First-principles data

formula	space group	system	functional	remark	result
GeSi5	P21/m	-	HSE	-	calculated minimum vertical band gap 1.237 eV
ZrTe₂	C2/m, no. 12	(110)-oriented surface, 10.7 Å thick	GGA-PBEsol	-	surface energy per unit area 0.73 J/m2
Ga₂Mn₂Ge	P3̄m1, no. 164	-	HSE	-	calculated energy gap 0.00 eV
PbO₂	Pnma, no. 62	Co_Pb, 1 out of 8	r²SCAN	-	substitutional energy 0.69 eV
Ag₂NaCl₃	I4/mmm, no. 139	-	PET-OMAD-S+D3(BJ) (machine-learned potential)	-	formation enthalpy -0.93 eV atom⁻¹
IrBaO₃	P6₃mc, no. 186	-	MACE-MPA-0 (machine-learned potential)	-	formation enthalpy -1.75 eV atom⁻¹
Pd₆ZrSi₄	P6̄m2, no. 187	Ni_Pd (4-fold site), 1 out of 18	r²SCAN	-	N(E) within ~0.4 eV of EF 0.382 states/eV per atom
MgBa₂AsSb	Cmc2₁, no. 36	-	GGA-PBEsol	-	hole effective mass mh* harmonically averaged over directions 0.308 m0; shear modulus (VRH average) 17.97 GPa; Young's modulus E in the Hill approximation 45.58 GPa; Poisson's ratio (Voigt–Reuss–Hill average) 0.269; isotropic aggregate VP 3.425 km s⁻¹
Ni2Se3S	C2/m	sheet, 2 layers	DFT-LDA	-	N(E) within ~0.2 eV of EF 0.538 states/eV per atom
Mg₂SeI₂	-	neutral V_Se in a sheet, supercell of 35 atoms	TASK	-	valence band maximum below the vacuum level 4.70 eV
Zr3Ta3Al2C4	P3m1	-	HISS	-	N(E) within ~0.4 eV of EF 0.264 states/eV per atom
MnTl₂Cl₂Br₄	I4/mmm, no. 139	neutral Clᵢ, supercell of 36 atoms	r²SCAN	doubtful	total spin magnetic moment of the cell 13 μB